Simulation summary

| crystal | symmetry | system | method | average distance between Ge and its 2 nearest neighbours [Å] |
|---|---|---|---|---|
| BSiGeAs | #24 | (1,1) superlattice | HSE06 | 2.085 |